Compound  Symmetry  Method  Magnetic moment [μB/atom]
W2MnLi2O8  P-1  r²SCAN+U  0.00